formula; system; method; remark; vacuum level shift on adsorption [eV]
Si2H6 adsorbed on bare monoclinic HfO2(001); coverage 0.95 per nm², intact; r2SCAN+rVV10; "the surface is metastable, as it has a lower form; at best metastable, as a reacted form is lower in r2SCAN+rVV10; a bond of the surface opens"; -0.30